## orthorhombic Br1 Cl3 Cs2 Yb1 (space group Immm)
DFT-r2SCAN results
average Br nearest-neighbor distance: 2.792 angstrom

## monoclinic ordered CsI1.5Br0.5 (space group Cm)
DFT-HSE06 results
average Br nearest-neighbor distance: 3.114 angstrom
average I nearest-neighbor distance: 2.972 angstrom